Computed values

Q: What does DFT-r2SCAN give for In7V2C (R-3m)?
A: The formation energy is -0.1 eV/atom.

Task: estimate the r²SCAN+rVV10 result for HgSiSe3 (I-42d).
Answer: formation energy -0.4 eV/atom

Q: What does DFT-r2SCAN give for UIrGa5 (P4/mmm)?
A: The formation energy is -0.5 eV/atom.

Task: estimate the DFT-r2SCAN result for Pr4O5Se (Pm).
Answer: formation energy -3.3 eV/atom

Q: What does DFT-r2SCAN give for Na2Ca3Al2F14 (I213)?
A: The formation energy is -3.9 eV/atom.

Task: estimate the r²SCAN+rVV10 result for Au4Ca5Te3 (P-3m1).
Answer: formation energy -1.3 eV/atom

Q: What does DFT-r2SCAN give for ReBiCs2O6 (R3)?
A: The formation energy is -1.7 eV/atom.

Q: What does DFT-r2SCAN give for KVO2(OH)2 (potassium dihydrogen vanadate) (Fdd2)?
A: The formation energy is -2.0 eV/atom.